Calculated properties

We ran r2SCAN on HSE06 geometries on P on the Si site in quartz (silicon(IV) oxide) in P3$_2$21, no. 154 (charge 0, spin 1/2, about C2 symmetry, nucleus: O with 1 P at 1.59 Å and 1 Si at 1.63 Å, 1.59 Å from the atom with the most spin, mean of 2 alike) (remark: this charge is never the stable one) and found that its quadrupole coupling eQVzz/h of ¹⁷O is -7.53 MHz and its net spin on the atom (in its Voronoi cell) is 0.025 electrons.